wurtzite gallium nitride, Mn-Si pair (Mn_Ga–Si_Ga), charge +1, Cs symmetry, local vibrational mode: the 3rd highest of 8
functional: HSE06 at r2SCAN's lattice
remark: may lie within the host's longitudinal optical band
harmonic wavenumber ν̃: 779 1/cm